Task: estimate the r²SCAN+rVV10 result for a freestanding (010)-oriented HfO₂ thin film 6 cation layers thick, cut from the ferroelectric orthorhombic Pca2_1 phase (polar c axis, coverage of 1 NH₃ per 26 Å² on each face) (remark: not checked against measurements).
Answer: average Bader charge per cation in cation layer 1 from each surface, both sides averaged 2.58 e, average Bader charge per cation in cation layer 2 from each surface, both sides averaged 2.65 e and average Bader charge per cation in cation layer 3 from each surface, both sides averaged 2.66 e